Simulation summary

According to PBEsol, a (10-10) slab of Au3Cu2Zn3 [P-62m] (film 6.0 angstroms in thickness) has a surface energy per unit area of 1.19 J m⁻². At the r2SCAN level, Sc2S [P63mc] shows a cell parameter a of 3.542 Å and a lattice constant c of 11.43 Å. At the r2SCAN level, VIr8Ni2 [P-1] shows a cell parameter a of 3.782 Å, a b-axis length of 6.000 Å and a lattice constant c of 7.050 Å. At the r2SCAN level, Ba at the Sr position (site 1 of 2) in SrSn3 [R-3m] (substitution level 1/8) (remark: doubtful: the cells may differ in a second way, such as a distortion that only some of them made, so their differences needn't come from the stated change) shows a N(E) within ~0.4 eV of EF of 0.387 states/eV per atom. At the MACE-MPA-0 (machine-learned potential) level, CoNiCu [P4mm] (remark: without LO-TO splitting) shows a maximum zone-center phonon frequency (no LO-TO splitting) of 260 cm⁻¹. At the HSE06 level, Sn at the Al position in Nb2Cr3Al [R-3m] (substitution level 1/4) shows a N(E) within ~0.4 eV of EF of 0.429 states/eV per atom. At the PBEsol level, a (100) film of Y2Pd2In (about 8 Å thick, with Cu for the outermost Pd) shows an average nearest-neighbor distance ⟨dNN⟩ of 2.733 Å, an out-of-plane distance between the outermost atoms of 6.119 Å and a distance from a substituted site to the nearest host atom in the film of 2.621 Å. At the PBEsol+DMFT level, a (001) slab of VPt3 (~9 Å thick ({0001} of the parent hexagonal lattice), outermost Pt replaced by Ni) shows a maximum long-time d-shell magnetic moment in the paramagnetic phase of 1.081 Bohr magnetons, a largest instantaneous d-shell magnetic moment of 2.245 Bohr magnetons and a quasiparticle mass renormalisation of 1.717. According to HSE06, the (110) surface of Mo3Cr4 [I4/mmm] (10.5 Å film) has a N(E) within ~0.2 eV of EF of 0.542 states/eV per atom. According to HSE06, Al substituting for Sn (7-fold site) in Ru3Sn7 [Im-3m] (1 in 28) has a calculated energy of the lowest unoccupied state relative to the highest occupied state of 0.000 eV. According to rVV10, a sheet of SnGeO3 [P21/c] (2 layers) has an E_vac − E_VBM of 6.25 eV. According to optPBE-vdW, a (100) slab of AgSbS2 [Pnma] (film 12.4 angstroms in thickness) has an E_vac − E_VBM of 5.68 eV.